Simulation summary

Formula, Space group, Case, Method, Remark, Result
alpha-quartz silica, P3₂21, "substitutional bismuth impurity at the silicon site (BiSi), net spin 0 μB at charge +1 and 1 μB at charge 0", HSE, such values missed their lab check, "reorganisation energy λ for q = +1, starting at the q = 0 equilibrium geometry 1.35 eV; Huang–Rhys factor in charge state +1, starting from the geometry of charge state 0 57; effective vibrational energy ħΩ of the charge +1 state along the +1/0 configuration coordinate 19 meV; reorganisation energy λ for q = 0, starting at the q = +1 equilibrium geometry 1.24 eV; Huang–Rhys factor in charge state 0, starting from the geometry of charge state +1 46; effective vibrational energy ħΩ of the charge 0 state along the +1/0 configuration coordinate 21 meV"
diamond cubic Si, Fd-3m, "Cr on Si's site, net spin 2 μB at charge 0 and 3 μB at charge -1", HSE, may be a broken-symmetry spin state; such values missed their lab check, "reorganisation energy λ for q = 0, starting at the q = -1 equilibrium geometry 0.16 eV; Huang–Rhys factor in charge state 0, starting from the geometry of charge state -1 10; effective vibrational energy ħΩ of the charge 0 state along the 0/-1 configuration coordinate 16 meV; reorganisation energy λ for q = -1, starting at the q = 0 equilibrium geometry 0.14 eV; Huang–Rhys factor in charge state -1, starting from the geometry of charge state 0 9.6; effective vibrational energy ħΩ of the charge -1 state along the 0/-1 configuration coordinate 15 meV"
monoclinic hafnia, P2₁/c, "substitutional beryllium impurity at the hafnium site (BeHf), net spin 0 μB at charge 0 and 1 μB at charge -1, in a metastable form at charge -1", DD-r2SCAN, it has rearranged away from the named sites; the same atoms are lower as another defect; one charge is never the lowest (negative U); such values missed their lab check, "reorganisation energy λ for q = -1, starting at the q = 0 equilibrium geometry 4.31 eV"
wurtzite aluminum nitride, -, "substitutional carbon impurity at the nitrogen site (CN), net spin 1 μB at charge 0 and 0 μB at charge -1", HSE, this level is far from its measurements; such values missed their lab check, "reorganisation energy λ for q = 0, starting at the q = -1 equilibrium geometry 0.74 eV; Huang–Rhys factor in charge state 0, starting from the geometry of charge state -1 11; effective vibrational energy ħΩ of the charge 0 state along the 0/-1 configuration coordinate 60 meV; reorganisation energy λ for q = -1, starting at the q = 0 equilibrium geometry 0.82 eV; Huang–Rhys factor in charge state -1, starting from the geometry of charge state 0 11; effective vibrational energy ħΩ of the charge -1 state along the 0/-1 configuration coordinate 65 meV"
InGaZnO4, P2/m, "Sb on Ga's site, with its cations ordered, net spin 1 μB at charge +1 and 0 μB at charge 0", DD-r2SCAN, one charge is never the lowest (negative U); such values missed their lab check, "reorganisation energy λ for q = +1, starting at the q = 0 equilibrium geometry 1.22 eV; Huang–Rhys factor in charge state +1, starting from the geometry of charge state 0 39; effective vibrational energy ħΩ of the charge +1 state along the +1/0 configuration coordinate 27 meV; reorganisation energy λ for q = 0, starting at the q = +1 equilibrium geometry 1.01 eV; Huang–Rhys factor in charge state 0, starting from the geometry of charge state +1 32; effective vibrational energy ħΩ of the charge 0 state along the +1/0 configuration coordinate 27 meV"
zincite (zinc oxide), -, "hydrogen–vacancy complex (Hᵢ–V_O), net spin 1 μB at charge +2 and 0 μB at charge +1, in a metastable form at charge +1", r²SCAN, one charge is never the lowest (negative U); the pair isn't bound at some charges; one charge would lose its carrier to a band; from an extrapolated curve; such values missed their lab check, "reorganisation energy λ for q = +2, starting at the q = +1 equilibrium geometry 0.76 eV; Huang–Rhys factor in charge state +2, starting from the geometry of charge state +1 51"
wurtzite gallium nitride, -, "vacancy–boron complex (VGa–BGa), net spin 1 μB at charge -2 and 0 μB at charge -3", DD-r2SCAN, such values missed their lab check, "reorganisation energy λ for q = -2, starting at the q = -3 equilibrium geometry 0.70 eV; Huang–Rhys factor in charge state -2, starting from the geometry of charge state -3 14; effective vibrational energy ħΩ of the charge -2 state along the -2/-3 configuration coordinate 44 meV; reorganisation energy λ for q = -3, starting at the q = -2 equilibrium geometry 0.77 eV; Huang–Rhys factor in charge state -3, starting from the geometry of charge state -2 15; effective vibrational energy ħΩ of the charge -3 state along the -2/-3 configuration coordinate 48 meV"
β-silicon nitride, -, "interstitial iridium atom (Irᵢ), net spin 1 μB at charge -2 and 0 μB at charge -3, in a metastable form at charge -3", HSE, one charge is never the lowest (negative U); such values missed their lab check, "reorganisation energy λ for q = -2, starting at the q = -3 equilibrium geometry 0.68 eV; Huang–Rhys factor in charge state -2, starting from the geometry of charge state -3 9.5; effective vibrational energy ħΩ of the charge -2 state along the -2/-3 configuration coordinate 61 meV; reorganisation energy λ for q = -3, starting at the q = -2 equilibrium geometry 0.75 eV; Huang–Rhys factor in charge state -3, starting from the geometry of charge state -2 9.7; effective vibrational energy ħΩ of the charge -3 state along the -2/-3 configuration coordinate 67 meV"
3C-silicon carbide, F-43m, "silicon monovacancy (VSi), net spin 1 μB at charge +1 and 0 μB at charge 0", DD-r2SCAN, the same atoms are lower as another defect; may be a broken-symmetry spin state; the spin is unsure; from an extrapolated curve; such values missed their lab check, "reorganisation energy λ for q = +1, starting at the q = 0 equilibrium geometry 0.17 eV; Huang–Rhys factor in charge state +1, starting from the geometry of charge state 0 2.4"
alpha-aluminum oxide, R-3c, "substitutional iridium impurity at the aluminum site (IrAl), net spin 2 μB at charge +2 and 1 μB at charge +1", HISS, such values missed their lab check, "reorganisation energy λ for q = +2, starting at the q = +1 equilibrium geometry 1.06 eV; Huang–Rhys factor in charge state +2, starting from the geometry of charge state +1 13; effective vibrational energy ħΩ of the charge +2 state along the +2/+1 configuration coordinate 74 meV; reorganisation energy λ for q = +1, starting at the q = +2 equilibrium geometry 1.10 eV; Huang–Rhys factor in charge state +1, starting from the geometry of charge state +2 13; effective vibrational energy ħΩ of the charge +1 state along the +2/+1 configuration coordinate 72 meV"
diamond-cubic germanium, -, "germanium self-interstitial (Geᵢ), net spin 0 μB at charge +2 and 1 μB at charge +1", HSE, one charge is never the lowest (negative U); from an extrapolated curve; such values missed their lab check, "reorganisation energy λ for q = +1, starting at the q = +2 equilibrium geometry 0.44 eV"
β-gallium(III) oxide, C2/m, "substitutional mercury impurity at the gallium site (HgGa), on the Ga site with 6 O neighbours at a mean 2.00 Å, net spin 2 μB at charge +1 and 1 μB at charge 0", HISS, such values missed their lab check, "reorganisation energy λ for q = +1, starting at the q = 0 equilibrium geometry 0.90 eV; Huang–Rhys factor in charge state +1, starting from the geometry of charge state 0 21; effective vibrational energy ħΩ of the charge +1 state along the +1/0 configuration coordinate 35 meV; reorganisation energy λ for q = 0, starting at the q = +1 equilibrium geometry 0.96 eV; Huang–Rhys factor in charge state 0, starting from the geometry of charge state +1 23; effective vibrational energy ħΩ of the charge 0 state along the +1/0 configuration coordinate 35 meV"
c-indium(III) oxide, -, "substitutional lithium impurity at the indium site (LiIn), on the In site with 6 O neighbours at a mean 2.19 Å, net spin 1 μB at charge +1 and 0 μB at charge 0", HSE, the same atoms are lower as another defect; such values missed their lab check, "reorganisation energy λ for q = +1, starting at the q = 0 equilibrium geometry 0.57 eV; Huang–Rhys factor in charge state +1, starting from the geometry of charge state 0 16; effective vibrational energy ħΩ of the charge +1 state along the +1/0 configuration coordinate 28 meV; reorganisation energy λ for q = 0, starting at the q = +1 equilibrium geometry 1.13 eV; Huang–Rhys factor in charge state 0, starting from the geometry of charge state +1 34; effective vibrational energy ħΩ of the charge 0 state along the +1/0 configuration coordinate 29 meV"
zinc-blende gallium arsenide, F-43m, "substitutional nickel impurity at the gallium site (NiGa), net spin 2 μB at charge -1 and 1 μB at charge -2", HSE, such values missed their lab check, "reorganisation energy λ for q = -1, starting at the q = -2 equilibrium geometry 0.14 eV; Huang–Rhys factor in charge state -1, starting from the geometry of charge state -2 9.5; effective vibrational energy ħΩ of the charge -1 state along the -1/-2 configuration coordinate 14 meV; reorganisation energy λ for q = -2, starting at the q = -1 equilibrium geometry 0.13 eV; Huang–Rhys factor in charge state -2, starting from the geometry of charge state -1 8.9; effective vibrational energy ħΩ of the charge -2 state along the -1/-2 configuration coordinate 13 meV"